{"compound": "gaseous ZnEt(NHMe)⁻", "system": "doublet, anion of: ethyl(methylamido)zinc", "method": "ωB97X-D3(BJ)", "remark": "the ion is at best metastable", "Hirshfeld charge on the Zn atom [e]": -0.08, "Hirshfeld charge on the ethyl ligand [e]": -0.45, "Hirshfeld charge on the methylamido ligand [e]": -0.48, "Hirshfeld spin population on the Zn atom": 0.77, "Hirshfeld spin population on the ethyl ligand": 0.15, "Hirshfeld spin population on the methylamido ligand": 0.09}
{"compound": "dissociation of gaseous Ir(C2H4) into Ir and C2H4", "method": "CCSD(T)//ωB97X-D3(BJ)", "remark": "not checked against measurements; includes a large, rough spin-orbit shift", "bond dissociation energy at 0 K [eV]": 2.03}